AgNi4Zn5 [P4/mmm]
functional: DFT (PBEsol)
E_f: -0.23 eV atom⁻¹

InAl₅Sb₆ [C222]
functional: DFT (r2SCAN)
E_f: -0.26 eV atom⁻¹

MgY₂Ag [P4mm]
functional: LAK
E_f: -0.07 eV atom⁻¹

Li₂AgSbS₄ [I-42m]
functional: DFT (r2SCAN)
E_f: -0.75 eV atom⁻¹

Se₂F [C2/m]
functional: TM
remark: doubtful: it includes the strain energy of another functional's geometry
E_f: -0.60 eV atom⁻¹

Cs₂Mn₄Se₃S [Amm2]
functional: SevenNet-l3i5 (machine-learned potential)
remark: not the ground state; doubtful: it relaxed to a cell whose proportions differ from the given one's by over 8%
E_f: -0.64 eV atom⁻¹

WTi₄C₅ [P-6m2]
functional: DFT (PBEsol)
E_f: -0.22 eV atom⁻¹

Rb₂YScS₄ [P-3m1]
functional: PET-MAD-S 1.6 (machine-learned potential)
E_f: -2.11 eV atom⁻¹

MgBi₄O₈ [P-1]
functional: hybrid DFT (HSE06)
E_f: -1.20 eV atom⁻¹

Cd₃Mg₃S₄Te₂ [P3m1]
functional: PBEsol+D3(BJ)
remark: doubtful: it includes the strain energy of another functional's geometry
E_f: -0.81 eV atom⁻¹

Ga₂Al₂BP₅ [R3m]
functional: DFT (LDA)
E_f: -0.33 eV atom⁻¹

PbSi3Ge4 [P3m1]
functional: PET-OMat-S (machine-learned potential)
E_f: 0.16 eV atom⁻¹

Zr₅Ta [P-62m]
functional: DFT (LDA)
E_f: 0.09 eV atom⁻¹

LaPbO₂Cl [P2₁/m]
functional: DFT (PBEsol)
E_f: -2.37 eV atom⁻¹

BaAl2C2 [P-3m1]
functional: DFT (LDA)
E_f: -0.01 eV atom⁻¹

In₅AlSb₆ [P3m1]
functional: DFT (r2SCAN)
E_f: -0.22 eV atom⁻¹

Al₂NP [P3m1]
functional: hybrid DFT (HSE06)
E_f: -0.78 eV atom⁻¹

TiInSi [Cmcm]
functional: DFT (LDA)
remark: doubtful: it includes the strain energy of another functional's geometry
E_f: -0.32 eV atom⁻¹

Cd₃Mg₂Se₂Te₃ [R3m]
functional: AM05
E_f: -0.62 eV atom⁻¹

Ga₃AlP₃As [Pmm2]
functional: r²SCAN+D3(BJ)-ATM
E_f: -0.54 eV atom⁻¹

Ni₇Ag [Fm-3m]
functional: r²SCAN-L
E_f: 0.16 eV atom⁻¹

NiNbP2 [P63/mmc]
functional: SevenNet-l3i5 (machine-learned potential)
E_f: -0.72 eV atom⁻¹

Ca₂CdZnTe₄ [I-4]
functional: DFT (LDA)
remark: doubtful: it includes the strain energy of another functional's geometry
E_f: -0.81 eV atom⁻¹

Sc₂PdAl₃ [R-3m]
functional: DFT (PBEsol)
E_f: -0.71 eV atom⁻¹